Simulation summary

| Compound | Space group | Case | Method | Remark | Result |
|---|---|---|---|---|---|
| ZB indium monophosphide | - | Mn replacing In ($\mathrm{Mn_{In}}$), -1 charge state with 5 unpaired e⁻ | r2SCAN | - | diagonal element of the isotropic on-site force-constant matrix of Mn 6.9 eV/Å² |
| hexagonal gallium mononitride | - | Mn replacing Ga ($\mathrm{Mn_{Ga}}$), charge-neutral, N↑ − N↓ = 4 | PBEsol | from a small supercell, whose images affect the defect strongly; sensitive to a small gap between the defect's levels | smallest eigenvalue of the on-site force-constant matrix of Mn 9.5 eV/Å²; intermediate principal value of the onsite force-constant tensor Φ$_{ii}$ of the manganese atom 16.0 eV/Å²; on-site IFC of Mn (stiffest axis) 16.6 eV/Å² |
| wurtzite AlN | P63mc | interstitial Mn, charge +1 | PBEsol | - | smallest eigenvalue of the on-site force-constant matrix of Mn 17.6 eV/Å²; intermediate principal value of the onsite force-constant tensor Φ$_{ii}$ of the manganese atom 31.3 eV/Å²; on-site IFC of Mn (stiffest axis) 31.3 eV/Å² |
| cubic diamond (C) | - | manganese at a substitutional site, q = +1, spin state 2S = 2 | HSE06 | from a small supercell, whose images affect the defect strongly | diagonal element of the isotropic on-site force-constant matrix of Mn 35.6 eV/Å² |